Calculations on Mo2 O6 Th1 (space group Pnma, #62) with r2SCAN+U yield a calculated electronic band gap of 1.39 eV. With the Boltzmann equation for a metal (r2SCAN, scaled by Ziman's formula, with PBEsol's spin-orbit correction), we obtain for Al3 Au1 Sr1 (space group I4mm, #107) (spin-orbit: if heavy) an electron-phonon resistivity at 77 K in the Ziman approximation of 1.96 μΩ-cm. Calculations on Cs4CaMg2Br4Cl6 (space group Cmce) with HSE yield a calculated electronic band gap of 5.49 eV. Calculations on Au2 Ba1 S4 Sn1 (space group I222, #23) with strained cells' stresses (r2SCAN+rVV10) yield a longitudinal modulus M passed to AMSET of 51 GPa. With r²SCAN, we obtain for Sc2SeS (space group P63/mmc) a formation energy of -1.93 eV atom⁻¹. With GGA-PBEsol, we obtain for Ni2 Si2 Sm1 (space group I4/mmm, #139) a formation energy of -0.90 eV atom⁻¹. With HSE06 with spin-orbit coupling where it matters, at 300 K, we obtain for As1 In1 S1 Si1 (space group R3m, #160) a density of states effective mass for electrons m_de with the HSE06 hybrid functional of 1.11 m₀. Calculations on β-platinum(II) iodide with strained cells' stresses (r2SCAN) yield a longitudinal modulus M passed to AMSET of 21 GPa. Calculations on the (001) surface of YMg4Zr4 (space group I4/mmm) with r²SCAN yield a work function φ of 3.17 eV. Calculations on In7 K1 S14 Tl6 (space group R-3, #148) (temperature: 600, bands: hse06, carriers: electrons, doping: 19) with strained cells' levels (r2SCAN, without spin-orbit coupling) yield a deformation potential Ξ of the conduction band of 2.0 eV. With r²SCAN, we obtain for ammonium hexafluorosilicate (space group I4/m, #87) an energy separation from the first inflection point to the first maximum of 0.5 eV. Calculations on O9 Sr11 (space group R-3m, #166) with r2SCAN+rVV10 yield a D_calc of 4.66 g/cm³, a decomposition energy (negative if stable) of 51 meV/atom, a cohesive energy E_c of 5.04 eV atom⁻¹ and a density of states at the Fermi level of 0.15 per eV per atom.